We ran r2SCAN+rVV10 on monoclinic LaPuNI₂Br in C2/m and found that its ΔH_f is -1.82 eV per atom.
When trigonal VWC in P3m1 is calculated with DFT (r2SCAN), the ΔH_f is -0.33 eV per atom.
When monoclinic Rb₆AlAs₃ in P2₁/m is calculated with r2SCAN+rVV10, the ΔH_f is -0.59 eV per atom.
We ran DFT (r2SCAN) on Mg2Pd2Zn in Immm and found that its ΔH_f is -0.55 eV per atom.
We ran DFT (r2SCAN) on monoclinic Ni₅Si in C2/m and found that its ΔH_f is -0.25 eV per atom.
When Fe4AlGe in Pmc21 is calculated with DFT (r2SCAN), the ΔH_f is -0.10 eV per atom.
When monoclinic Na₂CeCu₂Se₄ in C2/m is calculated with DFT (r2SCAN), the ΔH_f is -1.19 eV per atom.
When Rb2Pu2TiSe6 in C2/m is calculated with r2SCAN+rVV10, the ΔH_f is -1.63 eV per atom.
When RbBa2BiO5 in Immm is calculated with DFT (r2SCAN), the ΔH_f is -2.06 eV per atom.
We ran r2SCAN+U on orthorhombic ZnNiMnO(PO₄)₂ in Pnma and found that its ΔH_f is -2.07 eV per atom.
When monoclinic Na₂Pb₂US₆ in C2/m is calculated with r2SCAN+rVV10, the ΔH_f is -1.14 eV per atom.
We ran DFT (r2SCAN) on hexagonal Ca₆RhAg₂ in P6̄2m and found that its ΔH_f is -0.29 eV per atom.
When monoclinic K₂NdYS₄ in P2/m is calculated with r2SCAN+rVV10, the ΔH_f is -2.17 eV per atom.
We ran DFT (r2SCAN) on cubic HfTiCoIr in F4̄3m and found that its ΔH_f is -0.71 eV per atom.
We ran DFT (r2SCAN) on triclinic DyCoSn₂ in P1̄ and found that its ΔH_f is -0.39 eV per atom.
When rhombohedral LiScSe₂ in R3̄m is calculated with DFT (r2SCAN), the ΔH_f is -1.83 eV per atom.
When orthorhombic WO(P₂O₇) in Pnma is calculated with r2SCAN+rVV10, the ΔH_f is -2.28 eV per atom.
We ran DFT (r2SCAN) on monoclinic CoInTaS₃ in P2₁/m and found that its ΔH_f is -0.78 eV per atom.
When Ac2BiHO in I-4m2 is calculated with DFT (r2SCAN), the ΔH_f is -1.94 eV per atom.
When tetragonal Ba₄AlSb₄ in P4₂/nmc is calculated with r2SCAN+rVV10, the ΔH_f is -1.10 eV per atom.
When orthorhombic Pt₁₃Zn₃ in Amm2 is calculated with DFT (r2SCAN), the ΔH_f is -0.26 eV per atom.
We ran DFT (r2SCAN) on orthorhombic ordered In₁.₅Ga₀.₅Sn in Cmmm and found that its ΔH_f is 0.11 eV per atom.
We ran r2SCAN+rVV10 on Sr2InGaTe5 in Cmc21 and found that its ΔH_f is -1.10 eV per atom.
We ran DFT (r2SCAN) on monoclinic Ac₂HgIO₈ in C2/m and found that its ΔH_f is -1.75 eV per atom.
When Tl3In3SnBr8 in R-3m is calculated with r2SCAN+rVV10, the ΔH_f is -0.78 eV per atom.
When hexagonal Pd₆Si₂B in P6̄2m is calculated with DFT (r2SCAN), the ΔH_f is -0.49 eV per atom.
When tetragonal La₄Rh₃Ga₁₆ in P4/mmm is calculated with DFT (r2SCAN), the ΔH_f is -0.68 eV per atom.
We ran DFT (r2SCAN) on tetragonal ordered YMg₀.₇₅Cd₀.₂₅ in P4/mmm and found that its ΔH_f is -0.18 eV per atom.
When tetragonal In₂PuO₆ in P4₂/mnm is calculated with DFT (r2SCAN), the ΔH_f is -2.15 eV per atom.
When trigonal RaIr₂O₆ in P3̄1m is calculated with DFT (r2SCAN), the ΔH_f is -1.39 eV per atom.
When NH4ScAs2O7 in P21/c is calculated with DFT (r2SCAN), the ΔH_f is -1.54 eV per atom.
We ran DFT (r2SCAN) on orthorhombic Ti₆RhZn₅ in Immm and found that its ΔH_f is -0.31 eV per atom.